DFT results

Compound, Symmetry, Case, Functional, Result
marcasite iron ditelluride, -, at 600 K, DFT-r2SCAN, median phonon mean free path for heat conduction 42 nm; median group speed of heat-conducting phonon modes 2.6 km/s; median phonon lifetime (heat-carrying modes) 16 ps
CuLaSn, "P6₃/mmc, #194", p-type carriers, HSE06 + spin-orbit coupling, thermopower S with 1e+18 carriers/cm³ at 900 K -23 μV K⁻¹; thermopower S with 1e+19 carriers/cm³ at 900 K -23 μV K⁻¹; thermopower S with 1e+20 carriers/cm³ at 900 K -22 μV K⁻¹; thermopower S with 1e+21 carriers/cm³ at 900 K 3 μV K⁻¹
AlCr₄Se₈, "F4̄3m, #216", at 600 K, DFT-r2SCAN, median phonon mean free path for heat conduction 44 nm; median group speed of heat-conducting phonon modes 2.1 km/s; median phonon lifetime (heat-carrying modes) 14 ps
AgPS2, R-3, at 300 K, DFT-r2SCAN, size of cubic forces relative to harmonic forces in per cent for classical thermal motion 20; Γ_4ph as a percentage of Γ_total for heat-carrying phonons 14; percentage of lattice thermal conductivity from wave-like tunnelling 19